Calculated properties

| Compound | Case | Method | Remark | Result |
|---|---|---|---|---|
| unmodified iridium (111) | ordered monolayer of the carboxylic acid C13H26O2 (R-COOH → RCOO* + ½ H2, R = dodecyl), 3.93 molecules per nm², 1 per cell | r2SCAN+rVV10 on rev-vdW-DF2 geometries | this kind of calculation missed its lab check; such changes were mostly too negative | Φ_coated − Φ_uncoated -1.97 eV |
| H2* dissociation to 2 H* on CHC/Rh(111) at a coverage of 4.0 CHC/nm² | 1.01 nm² cell | optB88-vdW//rev-vdW-DF2 | the same calculation in rev-vdW-DF2 missed its lab check on clean surfaces' barriers; the surface itself rearranges; an adsorbed state may be short-lived | activation barrier relative to the adsorbed reactant 0.00 eV |